Computed values

compound  symmetry  method  shear modulus (Hill average) [GPa]  Young's modulus (Hill average) [GPa]  elastic constant C11 [GPa]  elastic constant C12 [GPa]  elastic constant C44 [GPa]  Poisson's ratio (Hill average)
AgBa2ReO6  Fm-3m, cubic  MACE-MPA-0+D3(BJ) (machine-learned potential)  25.96  71.70  143.3  78.72  22.43  0.381